Computed values

TiP4 (space group #12) by PBEsol+DMFT => theoretical band gap 0.00 eV
SnTiTe4 (space group #156), (0001) in-plane biaxial strain of -1.5% by rVV10 => volume 30.8 Å³ per atom